Simulation summary

dried a-SiO<sub>2</sub> with strained, exposed Si atoms and 1.4 free OH groups per nm², Si atom (in C4H13N2Si; bonded to H and 2 N, and to O of the surface) of reacted SiH(NMe2)3 (split into C4H13N2Si (on O) and C2H6N (on Si)), coverage 0.69 × 10¹⁴ cm⁻² / r2SCAN ΔSCF on r2SCAN+rVV10 geometries (remark: not checked against measurements; one small patch, and a learned potential made the glass; the surface is metastable, as it has a lower form; other products may be lower) / core-level Si 2p3/2 binding-energy shift (relative to Si bonded to H and 3 N in gaseous SiH(NMe2)3): 0.97 eV / initial-state part of the Si 2p3/2 shift (relative to Si bonded to H and 3 N in gaseous SiH(NMe2)3): 1.47 eV / final-state (screening) part of the Si 2p3/2 shift (relative to Si bonded to H and 3 N in gaseous SiH(NMe2)3): -0.50 eV